r2SCAN gives an O atom (neighbours Ga at 1.85 Å (which has 4 O), Zn at 2.07 Å (5 O), In at 2.12 Å (4 O); 3.01 Å from the defect) at an O vacancy (charge 0; the missing O was bonded to 3 In and 1 Ga; nearest metals Ga at 1.7 Å, In at 1.9 Å, In at 2.4 Å, In at 2.9 Å and In at 3.5 Å) in amorphous In-Ga-Zn oxide (In:Ga:Zn = 10:1:1) (remark: not checked against measurements; a learned potential made the glass; with the core hole its sign may differ) an O 1s binding energy shift without final-state effects, relative to the O average in the defect-free film of 0.42 eV and an initial-state chemical shift of the O 1s XPS binding energy from the same atom's defect-free value of 0.27 eV. r2SCAN+rVV10 gives the tetragonal (P42/nmc) phase of ZrO₂ doped with In on 6.25% of cation sites, with 1.56% of the O sites vacant for charge compensation (0% biaxial strain relative to the polar phase's (001) plane, lowest-energy orientation for this phase, one Zr₃₀In₂O₆₃ SQS cell) (remark: this method missed its lab check) an energy relative to the polar orthorhombic Pca2_1 film of 18.6 meV per formula unit. r2SCAN predicts that bromine trapped by the ruthenium vacancy in RuSi in Pm-3m (8 Si and 4 Ru around the Br atom, energy to form the vacancy counted, Br₂ gas as the Br source, removed Ru placed in a pure Ru reservoir) (remark: not checked against measurements) has a solution energy without ZPE correction of 7.93 eV and a zero-point-corrected energy of solution ΔE_sol of 7.95 eV. PBEsol on HSE06 geometries gives the Be–Ti complex (Be_{Si}–Ti_{Si}) in 4H-SiC in P6₃mc (4H polytype, charge 0, spin 1, on the hexagonal site of Si and the quasi-cubic site of Si, about Cs symmetry, nucleus: C with 4 Si at 1.89 to 1.90 Å, 3.01 Å from the atom with the most spin, mean of 2 alike) a carbon-13 contact hyperfine coupling of 3.00 MHz, a b(¹³C) (where A∥ = a + 2b) of 3.63 MHz and an atomic spin population (Voronoi partitioning) of 0.070 electrons. r2SCAN on HSE06 geometries predicts that the N–Si complex (N_{O}–Si_{Y}) in C-type Y₂O₃ (defect charge +3, S = 1/2, Y position (6 × O, d_avg = 2.28 Å), ~C1 point symmetry) has an integrated spin density summed over all N sites of 0.73 electrons, an integrated spin density summed over all O sites of 0.27 electrons, an integrated spin density summed over all Si sites of 0.00 electrons and an integrated spin density summed over all Y sites of 0.01 electrons. ωB97M(2) with measured sublimation enthalpies gives the reaction MoH2Cp2(g) + 9 O2(g) → Mo(s) + 8 CO2(g) + 2 CO(g) + 6 H2(g) (remark: the same calculation in ωB97M-V missed its lab check) a ΔH_298K for the reaction of -36.79 eV. PBEsol on r2SCAN geometries predicts that Mg diffusion by exchange with a vacancy in Mo₂C in Pbcn (replacing molybdenum, paired with a molybdenum vacancy, with a < c < b) (remark: the same calculation in r2SCAN missed its lab check) has a diffusion activation energy at constant vacancy concentration of 2.75 eV. r2SCAN gives a Ga atom (bonded to 4 O; 2.36 Å from the defect) at interstitial H (charge -1; as a hydroxyl; nearest metals Ga at 2.4 Å, In at 2.7 Å, In at 2.8 Å, Ga at 3.0 Å and Ga at 3.1 Å) in amorphous ternary oxide containing indium and gallium in a mole ratio of 1 to 1 (remark: not checked against measurements; a learned potential made the glass; it may ionize in a larger cell; metals trap two of the electrons, and in HSE06 such forms are almost never as stable as charge +1; without the cell's charged background, about 0.2 eV higher per unit of positive charge; with the core hole its sign may differ) a Ga 1s binding energy shift without final-state effects, relative to the Ga average in the defect-free film of 0.09 eV and an initial-state chemical shift of the Ga 1s XPS binding energy from the same atom's defect-free value of 0.47 eV. r2SCAN+rVV10 gives the reaction 1/2 I2(g) → I(surface) on initially bare Ru(0001), after adsorbing 11.9 I per nm² (0.76 nm² cell) (remark: this method missed its lab check; a rebuilt layer, which a real surface needn't reach) a mean energy of reaction for building up this coverage from zero of -1.27 eV and an interval-averaged reaction energy (coverage from 7.9/nm² to the current coverage) of -0.10 eV. optB86b-vdW on r2SCAN geometries predicts that Si diffusion by exchange with a vacancy in AlRh in Pm-3m (Si_Rh + V_Rh start, lowest-energy pair with Si on the Al site, rich limits from the elemental phases or spontaneous vacancy formation, competing phases ignored) (remark: the same calculation in r2SCAN missed its lab check; an upper bound; diffusion in real samples may be far faster) has an activation energy for diffusion including vacancy formation in the rhodium-rich limit of 4.45 eV and an activation energy for diffusion including vacancy formation in the aluminum-rich limit of 2.72 eV. r2SCAN+rVV10 gives the band of the C-H stretch of CH3 bonded to two Si (the 2nd highest in wavenumber of 3 such; one mode per cell) at the reacting site after the step SiMe3(NMe2) → SiMe3* + NMe2* on pristine (0001) face of beta-Si₃N₄ (supercell cross-section 1.5 nm²) (remark: not checked against measurements; the product may have lower forms) an out-of-plane IR intensity per cell of 6.9 km/mol. r2SCAN+rVV10 on rescaled rev-vdW-DF2 geometries predicts that a layer of atomic N on the Sc-terminated ScSi(010) surface (axes c < a < b, 5.2 N atoms/nm²) (remark: the same calculation in rev-vdW-DF2 missed its lab check on pure metals) has a reaction energy per N atom for NH₃(g) → N* + 3/2 H₂(g), negative if exothermic of -0.07 eV. HSE06 predicts that Pb on the Hf site (Pb_{Hf}) in monoclinic HfO₂ in P2₁/c (charge +1, spin 1/2, about C1 symmetry, nucleus: Hf with 7 O at 2.04 to 2.22 Å, 2.17 Å from the atom with the most spin) has an atomic spin population (Voronoi partitioning) of -0.013 electrons, a local p-channel spin population (PAW-sphere projection) of -0.001 electrons and an integrated d spin density inside the atomic PAW sphere of -0.013 electrons. ωB97M-V//ωB97X-D3(BJ) gives the gas-phase dissociation Pd(NH2)(hfac) → Pd(NH2) + hfac (hfac: hexafluoroacetylacetonato) (remark: not checked against measurements) a D_0 of 3.04 eV. r2SCAN+rVV10 predicts that a surface Co atom (bonded to 9 Co, and to C of the adsorbate; level with the adsorbate-free surface's top heavy atom) beside intact adsorbed benzotriazole on bare Co(0001) slab (adsorbed at a surface density of 1.19 × 10¹⁴ per cm²) has a d_min(Co–Co) of 2.38 angstrom, a maximum bond distance r_max(Co–Co) of 2.53 angstrom and a bond length between surface Co and adsorbate C of 2.35 angstrom. harmonic transition-state theory on r2SCAN+rVV10//rev-vdW-DF2 gives the reaction Rh(C2H4)2(Cp)* → Rh(C2H4)(Cp)* + C2H4* on Rh(211) precovered with 11.2 H per nm² (cell cross-section 1.78 nm^2) (remark: the same calculation in rev-vdW-DF2 missed its lab check on clean surfaces' barriers; the slab's lower magnetic state isn't used; may be too fast, as any rise to the separated fragments isn't counted; further bonds break past the saddle) a log10 of the reactive sticking coefficient at 300 °C, neglecting site blocking by the layer of 0.0.